Computed values

amorphous SiO2 with 4.1 OH per nm², reaction O-H* + Hf(NMe2)4 → O-Hf(NMe2)3* + HNMe2 (Hf(NMe2)4 = tetrakis(dimethylamido)hafnium) at a full inhibitor layer of pivalic acid (bound by tBuCOOH + OH* → C5H9O2* + H2O; 2.8 per nm²), 1.45 nm² cell, gas at 10 Pa | transition-state theory on ωB97M-V//r2SCAN+rVV10 (remark: not checked against measurements; an unconfirmed saddle; one patch of a glass that a learned potential made; the slab has a lower form; with estimated vibrations) | Arrhenius activation energy at 250 °C, relative to the adsorbed state: 0.32 eV | log10 of the rate constant from the adsorbed state in s⁻¹ at 250 °C: 4.7 | log10(k_−1/s⁻¹) for the reverse step at 250 °C: 8.2 | log10 of the reactive sticking probability at 250 °C: -7.4
bare (110) face of tungsten, reaction [O]* + MoCl5 → Cl* + [O]MoCl4 at a full inhibitor layer of butanoic acid (bound by nPrCOOH → C4H7O* + O* + ½ H2; 4.0 per nm²), cell footprint 1.48 nm², gas pressure set to 10 Pa | transition-state theory on r2SCAN+rVV10 (remark: not checked against measurements; an unconfirmed saddle; with estimated vibrations) | Arrhenius activation energy at 400 °C, relative to the adsorbed state: 0.33 eV | log10 A (s⁻¹), reaction from the adsorbed state, 400 °C: 13.2 | log10 of the rate constant from the adsorbed state in s⁻¹ at 400 °C: 10.7 | log10 of the reactive sticking probability at 400 °C: -6.6
amorphous Si3N4 with 4.3 NH2 and 4.3 NH per 100 Å² of surface, reaction N-H* + Mo(NMe2)4 → N-Mo(NMe2)3* + HNMe2 (Mo(NMe2)4 = tetrakis(dimethylamido)molybdenum) at a full inhibitor layer of acetic acid (bound by AcOH + NH2* → C2H3O2* + NH3; 4.3 per nm²), less one molecule per cell,, cell footprint 1.16 nm², gas pressure set to 10 Pa | transition-state theory on rev-vdW-DF2//r2SCAN+rVV10 (remark: not checked against measurements; its edge-sharing tetrahedra may be unusually reactive; one patch of a glass that a learned potential made; the slab has a lower form; with estimated vibrations) | Arrhenius activation energy at 250 °C, relative to the adsorbed state: 1.71 eV | log10 of the rate constant from the adsorbed state in s⁻¹ at 250 °C: -6.6 | log10 of the reactive sticking probability at 250 °C: -19.9
a-Al2O3 with an OH site density of 7.2 sites/nm², reaction O-H* + HBpin → O-B(pin)* + H2 (HBpin = pinacolborane), cell footprint 1.11 nm², gas pressure set to 10 Pa | transition-state theory on HSE06-D3(BJ)//r2SCAN+rVV10 (remark: r2SCAN+rVV10 missed its lab check on sticking probabilities; a higher saddle may lie on the way; includes a surface proton's move; one patch of a glass that a learned potential made; other bonds change too; the slab has a lower form) | Arrhenius activation energy at 250 °C, relative to the adsorbed state: 0.79 eV | log10 of the rate constant from the adsorbed state in s⁻¹ at 250 °C: 5.0
bare (0001) face of ruthenium, reaction RuO4 → RuO3* + O* at a full inhibitor layer of butanal (bound by butanal → C4H7O* + ½ H2; 3.8 per nm²), cell footprint 1.57 nm², gas pressure set to 10 Pa | transition-state theory on optB88-vdW//r2SCAN+rVV10 (remark: not checked against measurements; from a constrained structure, not a true saddle; the adsorbed precursor is ionized, so this holds only at about one per cell; the inhibitors move aside, over an unknown barrier; the rate leaves out the wait in a deeper state, so may be far too fast; the top may be a constrained point on the way into the layer; with estimated vibrations) | Arrhenius activation energy at 250 °C, relative to the adsorbed state: 0.66 eV | log10 of the rate constant from the adsorbed state in s⁻¹ at 250 °C: 5.7